## tetragonal zirconia, substitutional Nb on the Zr site, 1 in 8
WC results
total spin moment per cell: 1 μB
largest local magnetic moment (spin contribution): 0.737 μB

## LiSrTiH6 (F-43m), Cd substituting for Li, 1 in 4
r²SCAN+rVV10 results
total spin moment per cell: 5 μB
largest local magnetic moment (spin contribution): 0.694 μB

## Ga4P3As (Amm2, No. 38), neutral Ga-on-P antisite defect (site 1 of 2), 32-atom cell
DFT (PBEsol) results
remark: doubtful
total spin moment per cell: 0.366 μB
largest local magnetic moment (spin contribution): 0.038 μB

## Cu2ScGaO4 (P-3m1), neutral Ga interstitial, 32-atom cell
DFT (PBE) results
remark: doubtful
total spin moment per cell: 0.122 μB
largest local magnetic moment (spin contribution): 0.020 μB